DFT results

CuPt-ordered Ga<sub>0.5</sub>Al<sub>0.5</sub>As, under biaxial strain of +3.6% in the (0001) plane, other dimensions fixed
functional: DFT-PBE
energy relative to the unstrained cell: 27.87 meV/atom
mean in-plane stress, positive in tension: 4.891 GPa

Mn2FePtNi4 [Pmm2]
functional: DFT (r2SCAN)
net moment: 1.6 μB per atom

Ni<sub>3</sub>Sn<sub>2</sub>Bi<sub>2</sub> [Cm, monoclinic]
functional: SevenNet-0 (machine-learned potential)
lowest optical phonon at the zone centre (negative if imaginary): 58.91 cm⁻¹

AgCu<sub>4</sub>NiSn<sub>2</sub> [Pm, monoclinic], (010) biaxial strain, ε = -0.8%
functional: MACE-MPA-0 (machine-learned potential)
energy relative to the unstrained cell: 0.885 meV/atom
mean in-plane stress, positive in tension: -1.214 GPa